DFT results

Task: estimate the DFT (PBEsol) result for the (11-20) surface of HgZnTe2 (R3m) (4.4 Å film).
Answer: average nearest-neighbor distance 2.610 angstrom, slab thickness d between the centres of the outermost atoms 2.930 angstrom and min. internuclear distance 2.554 angstrom

Task: estimate the DFT (PBEsol) result for a (11-20)-oriented surface of rhombohedral CoNaOTe (R3m, rhombohedral) (film thickness 4.9 Å) (remark: doubtful: the cells may differ in a second way, such as a distortion that only some of them made, so their differences needn't come from the stated change).
Answer: average nearest-neighbor distance 2.113 angstrom, slab thickness d between the centres of the outermost atoms 4.934 angstrom and min. internuclear distance 1.842 angstrom

Q: What does DFT (PBE) give for a (1 1 0)-oriented surface of tetragonal AlCu (P4/mmm, tetragonal) (film thickness 10.3 Å)?
A: The average nearest-neighbor distance is 2.597 angstrom, the slab thickness d between the centres of the outermost atoms is 8.180 angstrom and the min. internuclear distance is 2.549 angstrom.

Q: What does DFT (PBEsol) give for a (11-20)-oriented surface of trigonal ordered CdSe0.5Te0.5 (P3m1, trigonal) (film thickness 4.4 Å)?
A: The average nearest-neighbor distance is 2.605 angstrom, the slab thickness d between the centres of the outermost atoms is 2.965 angstrom and the min. internuclear distance is 2.558 angstrom.

Q: What does DFT (PBE) give for a (0 1 0)-oriented surface of monoclinic ordered PbS0.8Se0.2 (C2/m, monoclinic) (film thickness 4.3 Å)?
A: The average nearest-neighbor distance is 2.738 angstrom, the slab thickness d between the centres of the outermost atoms is 2.127 angstrom and the min. internuclear distance is 2.719 angstrom.

Q: What does r2SCAN meta-GGA give for a (1 0 0)-oriented surface of tetragonal Ag2HgSiTe4 (I-42m, tetragonal) (film thickness 6.3 Å)?
A: The average nearest-neighbor distance is 2.571 angstrom, the slab thickness d between the centres of the outermost atoms is 6.381 angstrom and the min. internuclear distance is 2.441 angstrom.

Q: What does DFT-LDA give for the (10-10) surface of W2Mo (P-3m1) (7.7 Å film)?
A: The average nearest-neighbor distance is 2.564 angstrom, the slab thickness d between the centres of the outermost atoms is 6.047 angstrom and the min. internuclear distance is 2.532 angstrom.

Q: What does PBE+D3(BJ) give for a two-dimensional (2D) nanosheet of rhombohedral SSeW (R3m, rhombohedral) (3 monolayers)?
A: The average nearest-neighbor distance is 2.454 angstrom, the thickness between the outermost atoms is 15.80 angstrom and the mean layer spacing is 6.267 angstrom.